Simulation summary

1. Al(pentane-2,4-dionato)Cl$_2$ adsorbate on Al$_3$Sc(111) with mixed Al/Sc termination, acac: acetylacetonate: detailed balance with unit sticking on rev-vdW-DF2 (remark: this method missed its lab check on binding energies) log10 of the desorption rate constant in s⁻¹ at 200 °C -0.7, log10 of the desorption rate constant in s⁻¹ at 300 °C 2.8, log10 of the desorption rate constant in s⁻¹ at 400 °C 5.1
2. NHNH adsorbed on Rh(211): detailed balance with unit sticking on r2SCAN+rVV10//rev-vdW-DF2 (remark: the same calculation in rev-vdW-DF2 missed its lab check on binding energies; the slab's lower magnetic state isn't used) log10 of the desorption rate constant in s⁻¹ at 200 °C -13.5, log10 of the desorption rate constant in s⁻¹ at 300 °C -8.0, log10 of the desorption rate constant in s⁻¹ at 400 °C -4.3